First-principles data

## α-cristobalite SiO₂(101) with 4.9 Q3 silanols (single Si-OH) per nm², reaction O-Ta(NMe2)4* + H → O-Ta(NMe2)3* + HNMe2 (ligand's removal by a hydrogen atom; following O-H* + Ta(NMe2)5 → O-Ta(NMe2)4* + HNMe2; the grafted Ta is bonded to one O of the surface), 1.63 nm² cell
rev-vdW-DF2//r2SCAN+rVV10 results
remark: not checked against measurements; an electron probably moves on adsorption; the surface has already gained unpaired spins
pre-reaction adsorption energy, negative when bound: -0.86 eV

## Si(111) with every top Si atom bearing a single Cl, etch step H(g) → H (on its neighbour Si), with none of the surface's bonds parted (the first reaction of H• near the Si-Si back bond of (*Si)3SiCl), 1.15 nm² cell
HSE06-D3(BJ)//r2SCAN+rVV10 with a CCSD(T) cluster correction results
remark: not checked against measurements
binding energy of the reactant on the surface before reaction (negative if bound): -0.01 eV
reaction energy from the separated reactants to the product: -0.12 eV

## otherwise hydrogen-covered silicon (001)-(2×1) surface with SB steps in the rebonded configuration, reaction SiH3CH3(g) → SiH2CH3* + H* (dissociative adsorption; SiH2CH3 goes to the Ge atom and H to the Si atom) at two neighbouring rebonded atoms at a step's foot (bare Si and bare Ge), 4.73 nm² cell
r2SCAN+rVV10 results
remark: not checked against measurements
pre-reaction adsorption energy, negative when bound: -0.53 eV
reaction energy relative to the separated reactants: -2.35 eV

## otherwise H-covered 4H-SiC(000-1), reaction C2H4(g) → C2H4* (addition to dangling bonds; one C atom bonds to each site) at two neighbouring top atoms (bare C and bare C), 0.98 nm² cell
rev-vdW-DF2//r2SCAN+rVV10 results
remark: not checked against measurements; a structure isn't fully relaxed; its electronic state is in doubt
pre-reaction adsorption energy, negative when bound: -0.22 eV

## hydrogen-terminated Ge(111) surface, reaction Si2H6(g) + H* → Si2H5* + H2(g) (exchange with a surface group; the molecule's Si atom gives one of its own H atoms to the leaving group, and takes the surface's) at a surface Ge atom, 1.25 nm² cell
ωB97M-V//r2SCAN+rVV10 with a CCSD(T) cluster correction results
remark: not checked against measurements
pre-reaction adsorption energy, negative when bound: -0.27 eV
E(separated products) − E(separated reactants): -0.46 eV
reaction energy from separated reactants to adsorbed products, before desorption: -0.51 eV
desorption energy E_des (gaseous product): 0.05 eV